Computed values

CdMg2SeTe2 (space group C222)
functional: DFT-r2SCAN
effective mass of electrons: 0.14 m_0

LaAgSeTe (space group R-3m)
functional: DFT-HSE06
effective mass of electrons: 0.59 m_0

CaFe2S4 (space group I4/m)
functional: DFT-PBEsol
effective mass of electrons: 1.48 m_0

LiCuGa2SeS3 (space group Cm)
functional: r2SCAN+D3(BJ)-ATM
effective mass of electrons: 0.22 m_0

CsNa2SbO4 (space group I-42m)
functional: TASK
effective mass of electrons: 0.67 m_0

Au2BrI (space group P42cm)
functional: MS-B86bl
effective mass of electrons: 0.54 m_0

CuInSO (space group C2/m)
functional: AM05
effective mass of electrons: 0.26 m_0

K2LiScI3Br3 (space group Cm)
functional: BEEF-vdW
remark: doubtful
effective mass of electrons: 2.77 m_0

K2MoOF5 (space group I4mm)
functional: r2SCAN+D3(BJ)-ATM
remark: doubtful
effective mass of electrons: 6.29 m_0

ThTlInF6 (space group P-6)
functional: DFT-r2SCAN
effective mass of electrons: 0.56 m_0

LuTeF (space group R-3m)
functional: DFT-r2SCAN
effective mass of electrons: 0.39 m_0

Zn3MoO6 (space group R3)
functional: OFR2
effective mass of electrons: 0.79 m_0

KNa2PO3S (space group Cm)
functional: DFT-r2SCAN
effective mass of electrons: 0.43 m_0

HfGeO4 (hafnium germanate) (space group Pmmm)
functional: DFT (LDA)
effective mass of electrons: 0.28 m_0

Pb3ZnS2Se2 (space group R3m)
functional: r2SCAN+SOC
effective mass of electrons: 0.32 m_0

K2CdGeSe4 (space group I-42m)
functional: DFT-r2SCAN
effective mass of electrons: 0.49 m_0

CsAlSeS (space group Ama2)
functional: MVS
effective mass of electrons: 0.41 m_0

CaSF6 (space group C2)
functional: WC
remark: doubtful
effective mass of electrons: 3.78 m_0

ordered ZnSe0.4Te0.6 (space group I-4m2)
functional: DFT-HSE06
effective mass of electrons: 0.12 m_0

Ca2BiTaO6 (space group R-3)
functional: MS0
effective mass of electrons: 0.79 m_0

Cd3Hg2S4Te (space group Imm2)
functional: DFT-r2SCAN
remark: doubtful: the gap is so narrow that the bands may be inverted
effective mass of electrons: 0.06 m_0

B2Al2NAsP2 (space group C2)
functional: HISS
effective mass of electrons: 0.28 m_0

CsGaPH (space group P3m1)
functional: DFT-r2SCAN
effective mass of electrons: 0.17 m_0

Be4Se3O (space group P-43m)
functional: DFT-PBEsol
effective mass of electrons: 0.37 m_0